Compound, Space group, System, Functional, Remark, Result
zinc-blende indium arsenide, #216, "interstitial boron atom (B_i), net charge +1 per defect, number density 1 x 10^20/cm^3, scattering by free charge carriers excluded", HSE06 (partly with r2SCAN force constants) + T-matrix and Boltzmann transport, "the same calculation in r2SCAN missed its lab check on dopants that give free carriers; the defect's scattering is probably a little low; from a small supercell, whose images affect the defect strongly", "average phonon-defect relaxation rate 1/τ at 0.5 THz, force-constant change only 0.20 ns⁻¹; average phonon-defect relaxation rate 1/τ at 1 THz, force-constant change only 21 ns⁻¹; average phonon-defect relaxation rate 1/τ at 1.5 THz, force-constant change only 56 ns⁻¹; average phonon-defect relaxation rate 1/τ at 2 THz, force-constant change only 44 ns⁻¹"
corundum-type gallium oxide, -, "chlorine atom occupying an oxygen lattice site (ClO), net charge +1 per defect, number density 1 x 10^20/cm^3, scattering by free charge carriers excluded", HSE06 (partly with r2SCAN force constants) + T-matrix and Boltzmann transport, the same calculation in r2SCAN missed its lab check on dopants that give free carriers; the defect's scattering is probably a little low, "average phonon-defect relaxation rate 1/τ at 1.5 THz, force-constant change only 1.2 ns⁻¹; average phonon-defect relaxation rate 1/τ at 2 THz, force-constant change only 4.6 ns⁻¹; average phonon-defect relaxation rate 1/τ at 3 THz, force-constant change only 69 ns⁻¹; average phonon-defect relaxation rate 1/τ at 4 THz, force-constant change only 83 ns⁻¹; average phonon-defect relaxation rate 1/τ at 6 THz, force-constant change only 68 ns⁻¹; average phonon-defect relaxation rate 1/τ at 8 THz, force-constant change only 120 ns⁻¹"
wurtzite ZnO, P63mc, "Sb on Zn's site, charge +2, 1 unpaired electron, no free-carrier scattering, 1e20 defects/cm³", r2SCAN + T-matrix and Boltzmann transport, this method missed its lab check on dopants that give free carriers; the defect's scattering is probably a little low; leaves out scattering by the defect's spin or reorientation; the longest shear waves are probably too slow, "average phonon-defect relaxation rate 1/τ at 0.5 THz, force-constant change only 3.3 ns⁻¹; average phonon-defect relaxation rate 1/τ at 1 THz, force-constant change only 79 ns⁻¹"
baddeleyite (zirconia), -, "magnesium atom occupying a zirconium lattice site (MgZr), net charge -2 per defect, number density 1 x 10^20/cm^3, scattering by free charge carriers excluded", HSE06 (partly with r2SCAN force constants) + T-matrix and Boltzmann transport, the same calculation in r2SCAN missed its lab check on dopants that give free carriers; the defect's scattering is probably a little low; the host's anharmonic force constants fit less well than usual, "average phonon-defect relaxation rate 1/τ at 6 THz, force-constant change only 100 ns⁻¹"